Simulation summary

[DFT (PBE)] Pt4GeSi3 (R3m): volume = 15.5 Å³ per atom
[WC] AuCu₃ (R3̄m): mean density of states in a window of roughly ±0.2 eV centred on EF = 0.304 states/eV per atom, average Fermi velocity = 10.54 10⁵ m/s
[LDA+U] Sb2RuFeO6 (Pmm2) (remark: doubtful): mean density of states in a window of roughly ±0.2 eV centred on EF = 0.287 states/eV per atom, DOS spin polarization near EF = -47.71 %, highest spin moment of any atom = 3.598 μB
[MACE-MPA-0 (machine-learned potential)] Ba₂HfTiSe₆ (P3̄m1): volume = 28.2 Å³ per atom